- CuAuGe [I-4m2]: DFT-r2SCAN calculated band gap 0.00 eV
- YMoSbO7 [P-1]: r²SCAN+rVV10 calculated band gap 3.64 eV